Calculations on Cs2AgCuI4 (space group P-4m2) with r2SCAN meta-GGA yield an electronic permittivity of 4.03.
With r2SCAN+rVV10, we obtain for PtSnS (space group P2_13, no. 198) a hole mass in the heaviest direction of 0.38 mₑ, a holes' distance to the next band at their edge of 0.63 eV, an electrons' least distance to the next band, among the states near their edge of 0.07 eV, a holes' least distance to the next band, among the states near their edge of 0.26 eV and a greatest mass of either carrier in any direction of 1.62 mₑ.
With r2SCAN+rVV10 with independent particles and HSE06's gap, where absorption reaches 1 per μm, we obtain for GeSe (space group Cmc21) (remark: by direct transitions alone, 0.46 eV above the indirect gap) a photon energy at which absorption reaches 1 per μm of 1.75 eV.
With HSE06 hybrid DFT, we obtain for K2NbO3(OH) (space group P21) a computed least direct gap of 4.09 eV.
Calculations on CaCuScS3 (space group Cmcm, no. 63) with DD-r2SCANH with spin-orbit coupling yield an excess of the least direct gap over the band gap by DD-r2SCANH of 0.20 eV.
With r2SCAN meta-GGA, we obtain for SrSnN2 (space group R-3m) a computed Kane energy of the transition across the least direct gap of 2.74 eV and a computed height of the onset of absorption above the band gap of 0.25 eV.
With r2SCAN+rVV10, we obtain for TlFeSe2 (space group Fdd2, no. 43) a mean electron effective mass of 2.31 m_e.
Calculations on Li2MoRuAl4 (space group Cmmm, no. 65) with r2SCAN meta-GGA yield a net magnetic moment of 0.00 μB/atom.
Calculations on YPtIn (space group P-62m) with r2SCAN meta-GGA yield a formation energy of -1.13 eV/atom.
As measured, BaTiO3 (P4mm) has a formation enthalpy of -1659.8 kJ/mol, or -3.4405 eV/atom (298 K). With DFT (PBEsol), we obtain for rhombohedral barium titanium oxide (space group R3m, no. 160) a formation energy of -3.22 eV/atom.
Calculations on IrPdBe2 (space group Fm-3m) with r2SCAN meta-GGA yield a density of 12.09 g/cm³, an energy above competing phases of 40 meV/atom, a cohesive energy of 5.31 eV/atom and a states at Fermi level of 0.20 per eV per atom.
Calculations on TiSi2O6 (space group P4_32_12, no. 96) with HSE06 hybrid DFT yield a computed band gap of 6.19 eV.
Experimentally, CuBr (cubic (Td), F-43m) has an electron mass of 0.25 m_e (single crystal). Calculations on CuBr-IV (space group P4/nmm) with r2SCAN meta-GGA yield a mean electron effective mass of 0.26 m_e.
With r2SCAN, from the optical spectrum, we obtain for HfSb (space group P2_13, no. 198) a plasma energy of the free electrons of 4.10 eV.
With G0W0@r2SCAN, we obtain for AgCd(NO2)3 (space group C2, no. 5) a least direct gap by G0W0 from r2SCAN of 4.88 eV and an excess of the least direct gap over the band gap by G0W0 from r2SCAN of 0.50 eV.
With vdW-DF-cx, we obtain for NaBa3S3Br (space group R3m) a volume of 33.1 Å³/atom.
With r2SCAN, static, by perturbation theory, we obtain for barium tellurite (space group R3m, no. 160) a powder-averaged static d of 11.68 pm/V and a largest static d for like polarisations of 15.94 pm/V.
With r2SCAN meta-GGA, we obtain for InSnSeBr (space group Pmn2_1, no. 31) a density-of-states mass of the electrons of 0.38 mₑ, an electron mass in the lightest direction of 0.14 mₑ, an electron mass in the heaviest direction of 0.45 mₑ, an electrons' distance to the next band at their edge of 0.99 eV, a density-of-states mass of the holes of 1.01 mₑ and a hole mass in the lightest direction of 0.23 mₑ.
With HSE06 hybrid DFT, we obtain for LaIn3O6 (space group R3, no. 146) a computed least direct gap of 3.47 eV, a density of 7.05 g/cm³ and an energy above competing phases of 58 meV/atom.
With r2SCAN meta-GGA, we obtain for RbGaO2 (space group I-42d, no. 122) a static dielectric constant of 8.9.
Measurements on SbOCl (P21/c) find a density of 4.36 g/cm³ (single crystal, X-ray density from cell, X-ray diffraction). Calculations on antimony(III) oxychloride (space group Pnma, no. 62) with r2SCAN+D4 yield a density of 4.31 g/cm³.
With r2SCAN meta-GGA, we obtain for Ti3PdO (space group Pm-3m, no. 221) a largest atomic moment of 0.21 μB, a magnetisation of 0.17 T, a size of the spin polarisation at Fermi level of 52 % and a lead of parallel spins over the best other order of 13 meV per magnetic atom.
Calculations on Li8BaPd (space group R3m, no. 160) with the learned potential PET-MAD, at its own relaxed structure and not DFT's yield a volume in a learned potential, at its own relaxed structure of 22.59 Å³ per atom, a formation energy in a learned potential, at its own relaxed structures of -0.093 eV per atom and an energy above rivals in a learned potential, at its own relaxed structures of 37 meV per atom.
With r2SCAN+rVV10, we obtain for CsAl2S3Br (space group C2, no. 5) a density of 2.75 g/cm³, an energy above competing phases of 84 meV/atom and a cohesive energy of 4.12 eV/atom.
Calculations on NaLaGeSe4 (space group I222, no. 23) with r2SCAN+rVV10 yield a formation energy of -1.23 eV/atom.
Calculations on Rb2MnCrBr6 (space group I4/m, no. 87) with r2SCAN+U+rVV10 yield a largest atomic moment of 4.50 μB, a magnetisation of 0.00 T and a lead of parallel spins over the best other order of -3 meV per magnetic atom.
Calculations on LaAcF6 (space group Pm-3, no. 200) with HSE06 hybrid DFT yield a computed band gap of 8.14 eV.
Calculations on (NO2)AgF4 (space group P-1) with r2SCAN+rVV10 yield a volume of 12.5 Å³/atom.
With r2SCAN, of the electrons alone, at long wavelengths, we obtain for orthorhombic Nd2TiO5 a refractive index of 2.053 and a birefringence of 0.040.
With r2SCAN, for the best-conducting or the mean polarisation, we obtain for BaIrIn4 (space group Pmma, no. 51) an energy of the lowest plasmon for the best-conducting or the mean polarisation of 11.76 eV.
Calculations on orthorhombic CsAgCl2 with r2SCAN, of the electrons alone, at long wavelengths yield a refractive index of 1.761 and a birefringence of 0.022.
Calculations on PtSeO3 (space group C2/m) with r2SCAN, of the electrons alone yield a birefringence of 0.389 and a refractive index of 2.244.